At the PBEsol level, Ir3Mn in Cmcm (biaxially strained by +2% in the (001) plane) shows a magnetic moment per atom of 0.00 μ_B/atom.

According to PET-OMat-S (machine-learned potential), GeSc2SeTe3 in Imm2 (biaxially strained by -1.5% in the (100) plane) has an E_strained − E_unstrained of 3.584 meV/atom and a ⟨σ∥⟩ (tension positive) of -1.427 GPa.